Computed values

With LDA, we obtain for α-GeSe (space group Pnma) a computed E_gap of 0.63 eV. When GeSe (Pnma) is measured, the band gap is 1.1 eV (orthorhombic distorted rocksalt).

Calculations on NiFe (space group P-6m2) with optB88-vdW yield a computed E_gap of 0.00 eV.

Calculations on the (010) face of Pb6S5Se (space group C2/m) (thickness t = 12.6 Å) with HSE06@PBE yield a computed E_gap of 1.44 eV.

With PBE, we obtain for Ga4N3As (space group Amm2) a computed E_gap of 0.00 eV.

With PBE, we obtain for an isolated sheet of HfZrPtS6 a computed E_gap of 1.39 eV.

Calculations on TlIn3S4 (space group I-42m) with PBEsol yield a computed E_gap of 0.00 eV.

Calculations on the (001) surface of LaNiBN (space group P4/nmm) (22.4 Å film) with PBEsol yield a computed E_gap of 0.00 eV. As measured, bulk LaNiBN (P4/nmm) has a band gap of 0 eV (a metal, no gap).

Calculations on the (11-20) face of InGaPAs (space group P3m1) (thickness t = 8.3 Å) with PBE+D3 yield a computed E_gap of 1.39 eV.

Calculations on Ag2Sb2TeSe3 (space group I4/mmm) with r²SCAN yield a computed E_gap of 0.00 eV.

Calculations on RuCo2 (space group P-3m1) with PBE (remark: not the ground state) yield a computed E_gap of 0.00 eV.

Calculations on an isolated sheet of VSnS2Se2 (space group Pm) (thickness 1 layer) with LDA yield a computed E_gap of 0.00 eV.

Calculations on the (11-20) face of GeSi3 (space group R3m) (3.9-Å-thick slab passivated with hydrogen) with PBE yield a computed E_gap of 2.13 eV.